Calculated properties

[DFT (LDA)] Fe2Ir2Co2GaSi in P-4m2: incompressibility = 252 GPa
[PET-OMat-S (machine-learned potential)] NbRuCoAl in Pmmm: incompressibility = 198 GPa
[PET-MAD-S 1.6+D3(BJ) (machine-learned potential)] BaGe7P10 in P1: incompressibility = 48 GPa
[PET-OMat-S (machine-learned potential)] Co6ZrSi4 in P-6m2: incompressibility = 204 GPa
[PET-MAD-S 1.6+D3(BJ) (machine-learned potential)] LiHgPS4 in I-4: incompressibility = 29 GPa
[DFT-PBEsol] MoIr3Pt2 in C2/m: incompressibility = 340 GPa
[DFT-HSE06] Sc2CrCo3 in R-3m: incompressibility = 169 GPa
[r2SCAN+rVV10] Hf2TiS6 in P-31m: incompressibility = 41 GPa